DFT results

## the reaction NHN* → NH* + N* on N-terminated ε-TaN(10-11)
rev-vdW-DF2 results
remark: not checked against measurements
energy change of the surface reaction, each species adsorbed on its own: -1.60 eV

## Co at the Σ5 (310)[001] symmetric tilt grain boundary in fcc Cu, substituting for Cu 2.1 Å from the boundary plane, one solute atom per 0.81 nm²
r²SCAN results
remark: this method missed its lab check
impurity segregation energy with respect to the substitutional position in bulk Cu (negative = attractive): 0.00 eV

## CH4 adsorbed on Ge(100)-(2×1), with one OH and one H on each dimer, and every OH on the same side of the row, coverage 0.78 per nm², intact
r2SCAN+rVV10 results
remark: not checked against measurements
ΔE<sub>ads</sub> (negative means binding): -0.16 eV

## gaseous InMe2(OtBu), name: (tert-butoxo)dimethylindium
ωB97M-V//ωB97X-D3(BJ) results
remark: not checked against measurements
ionisation energy (vertical): 8.89 eV
IE_ad: 8.05 eV
electron affinity (adiabatic): 0.51 eV
vertical photodetachment energy of the anion: 1.38 eV

## amorphous Ta2O5, reaction Ta-O + NH3 → Ta-NH2 + H-O of one molecule with one Ta-O bond, at one 2.04 Å bond picked for a low transition state, with the attacked Ta bonded to 6 O, and the leaving O to 2 Ta at an angle of 110° to the bond, with the molecule beside it, before it reacts
r2SCAN+rVV10 results
remark: a learned potential made the glass; other bonds change too
attacked-Ta Bader charge: 2.98 e
Bader charge of the leaving oxygen: -1.17 e
Bader charge of the molecule-derived N: -1.28 e
Bader charge of the transferred hydrogen: 0.42 e

## substitutional hafnium (Hf_In) with additional hydrogen near the a-HfO<sub>2</sub>/a-In<sub>2</sub>O<sub>3</sub> heterointerface, 3.0 Å into the amorphous In2O3 from interface 1
HSE results
remark: one site in one model; a metastable level; the glass itself may hold the carrier; this method missed its lab check
+3/+2 trap level above the valence band edge of amorphous In<sub>2</sub>O<sub>3</sub>: 0.09 eV

## the gas-phase reaction Hf(nBu)Cl3 → HfHCl3 + C4H8, C4H8: 1-butene
r2SCAN-D4//PBE0-D3(BJ) results
remark: not checked against measurements; the saddle lies below the separated products
H<sub>TS</sub> − H<sub>reactants</sub> at 298 K, single step: 111.3 kJ mol⁻¹

## the reaction AlH(CH3)2F* → AlH(CH3)2* + F* on Al-terminated RuAl(100)
r2SCAN+rVV10//rev-vdW-DF2 results
remark: this method puts whole depositions too far uphill
energy change of the surface reaction, each species adsorbed on its own: 0.42 eV